Formula & Case & Method & Remark & Result \\
\hline
an O vacancy near the interface of orthorhombic Hf0.5Zr0.5O2(100) on amorphous Al2O3 & 0.1 Å into the amorphous Al2O3 from interface 2, at a site bonded to 2 Al + 1 Hf + 1 Zr & TASK & one site in one model; a metastable level in HSE06; a lower structure may be missing; the same calculation in HSE06 missed its lab check & position of the +2/+1 level above the valence-band top of orthorhombic Hf$_{0.5}$Zr$_{0.5}$O$_2$ 4.06 eV \\
O vacancy with added S near the interface of orthorhombic Hf$_{0.5}$Zr$_{0.5}$O$_2$(100) on amorphous SiO$_2$ & orthorhombic Hf$_{0.5}$Zr$_{0.5}$O$_2$ side, distance to interface 1 = 0.7 Å & HSE06 hybrid DFT & one site in one model; the defect moves or rebonds away from this site; includes a wider rearrangement of the stack; this method missed its lab check & position of the +6/+2 level above the valence-band top of orthorhombic Hf$_{0.5}$Zr$_{0.5}$O$_2$ 2.02 eV \\